Calculated properties

| Crystal | Space group | System | Functional | Remark | Result |
|---|---|---|---|---|---|
| Li₄Au₂GaAs | #160 | neutral antisite Au on the Li sublattice (AuLi) (next to 3 As, 4 Au, 3 Ga and 4 Li), simulation box of 32 atoms | PBEsol | - | average displacement of first-nearest-neighbor atoms away from the defect site 0.019 Å; displacement d_max of the most displaced host atom 0.278 Å |
| HfO2 | P42/nmc | (100) surface, 7.1 Å film | LDA | doubtful: it includes the strain energy of another functional's geometry | E_surf 1.41 J m⁻² |
| NbSnS4 | P2/m | sheet, 1 layer | rev-vdW-DF2 | - | ΔH_f -0.67 eV per atom |
| In₂NP | - | (100)-oriented film, around 8 Å in thickness, indices relative to the ordered structure's axes | LDA | - | E_vac − E_VBM 5.56 eV |
| Co₂Ni₂Cu(101̄1) surface | #166 | 6.4 Å slab | r2SCAN+rVV10 | - | theoretical energy band gap 0.00 eV |
| beta-iron monoboride(001) surface | #62 | 8.0 Å slab | PBE | - | DOS within ~0.2 eV of E_F 0.624 states/eV per atom; degree of spin polarisation around E_F -32.87 %; largest on-site spin moment 2.052 μ_B |
| ordered AlAs₀.₅Sb₀.₅ | #160 | neutral H interstitial (Hᵢ), simulation box of 28 atoms | r2SCAN+rVV10 | - | theoretical largest gap near E_F 0.977 eV; theoretical HOMO-LUMO gap 0.000 eV |
| BaAgNiP₂(100) surface | #119 | 4.1 Å slab | PBEsol | - | electron work function 4.40 eV |